Simulation summary

low-density a-InGaZnO4 (ρ = 5.53 g/cm³), O atom (bonded to 2 In, 1 Ga and 1 Zn; 3.60 Å from the defect) at interstitial H (charge +1; as a hydroxyl; nearest metals Zn at 2.3 Å, Zn at 2.4 Å, In at 2.5 Å, Ga at 2.7 Å and Ga at 3.4 Å)
functional: DFT-r2SCAN
remark: not checked against measurements; a learned potential made the glass; without the cell's charged background, about 0.2 eV higher per unit of positive charge; with the core hole its sign may differ
initial-state O 1s binding-energy shift (relative to its element's mean in the defect-free film): 0.80 eV
initial-state O 1s binding-energy shift (relative to the same atom without the defect): 0.47 eV

amorphous In-Ga-Zn-O (In:Ga:Zn = 1:1:2), O atom (bonded to 2 In, 1 Ga and 1 Zn; to 2 In and 1 Ga without the defect; 2.84 Å from the defect) at an O vacancy holding two H (charge 0; as two H on metals; the missing O was bonded to 2 In and 2 Zn; nearest metals Zn at 1.8 Å, In at 2.2 Å, In at 2.4 Å, Zn at 3.0 Å and Ga at 3.4 Å)
functional: DFT-r2SCAN
remark: not checked against measurements; a learned potential made the glass; with the core hole its sign may differ
initial-state O 1s binding-energy shift (relative to its element's mean in the defect-free film): 0.15 eV
initial-state O 1s binding-energy shift (relative to the same atom without the defect): -0.02 eV

amorphous Ga-Zn oxide (Ga:Zn = 1:2), O atom (bonded to 3 Ga; 3.18 Å from the defect) at an O vacancy holding one H (charge +1; as H on metal; the missing O was bonded to 2 Ga and 1 Zn; nearest metals Ga at 1.7 Å, Zn at 2.9 Å, Ga at 3.0 Å, Zn at 3.4 Å and Zn at 3.4 Å)
functional: DFT-r2SCAN
remark: not checked against measurements; a learned potential made the glass; without the cell's charged background, about 0.2 eV higher per unit of positive charge; with the core hole its sign may differ
initial-state O 1s binding-energy shift (relative to its element's mean in the defect-free film): 0.47 eV
initial-state O 1s binding-energy shift (relative to the same atom without the defect): 0.05 eV

amorphous In-Ga-Zn oxide (In:Ga:Zn = 5:1:3), O atom (bonded to 1 In and 3 Zn; 3.72 Å from the defect) at an O vacancy (charge +2; the missing O was bonded to 2 In, 1 Ga and 1 Zn; nearest metals In at 2.3 Å, In at 2.3 Å, Zn at 2.5 Å, Ga at 2.9 Å and In at 3.3 Å)
functional: DFT-r2SCAN
remark: not checked against measurements; a learned potential made the glass; the structure isn't a minimum in HSE06; includes a lasting rearrangement of the glass; without the cell's charged background, about 0.2 eV higher per unit of positive charge; with the core hole its sign may differ
initial-state O 1s binding-energy shift (relative to its element's mean in the defect-free film): 0.04 eV
initial-state O 1s binding-energy shift (relative to the same atom without the defect): -0.06 eV

amorphous In-Ga-Zn-O (In:Ga:Zn = 1:3:2), O atom (bonded to 1 In and 2 Ga; 2.81 Å from the defect) at interstitial H (charge -1; as a hydroxyl; nearest metals Ga at 2.4 Å, Zn at 2.5 Å, In at 3.1 Å, Ga at 3.4 Å and Zn at 3.7 Å)
functional: DFT-r2SCAN
remark: not checked against measurements; a learned potential made the glass; it may ionize in a larger cell; metals trap two of the electrons, and in HSE06 such forms are almost never as stable as charge +1; without the cell's charged background, about 0.2 eV higher per unit of positive charge; with the core hole its sign may differ
initial-state O 1s binding-energy shift (relative to its element's mean in the defect-free film): 0.18 eV
initial-state O 1s binding-energy shift (relative to the same atom without the defect): 0.13 eV

In-Zn-O in the amorphous phase (In:Zn at. ratio 1:3), O atom (bonded to 1 In and 3 Zn; 3.89 Å from the defect) at an O vacancy (charge 0; the missing O was bonded to 1 In and 3 Zn; nearest metals Zn at 1.4 Å, Zn at 1.8 Å, In at 2.0 Å, Zn at 2.5 Å and Zn at 3.1 Å)
functional: DFT-r2SCAN
remark: not checked against measurements; a learned potential made the glass; the structure isn't a minimum in HSE06; with the core hole its sign may differ
initial-state O 1s binding-energy shift (relative to its element's mean in the defect-free film): 0.03 eV
initial-state O 1s binding-energy shift (relative to the same atom without the defect): -0.11 eV

amorphous In-Ga-Zn-O (In:Ga:Zn = 3:1:2), O atom (bonded to 1 In and 3 Zn; 2.69 Å from the defect) at interstitial H (charge -1; as H on metal; nearest metals In at 1.7 Å, Zn at 2.4 Å, Zn at 2.4 Å, Zn at 2.5 Å and In at 2.8 Å)
functional: DFT-r2SCAN
remark: not checked against measurements; a learned potential made the glass; usually not the lowest form at this charge; without the cell's charged background, about 0.2 eV higher per unit of positive charge; with the core hole its sign may differ
initial-state O 1s binding-energy shift (relative to its element's mean in the defect-free film): -0.19 eV
initial-state O 1s binding-energy shift (relative to the same atom without the defect): -0.14 eV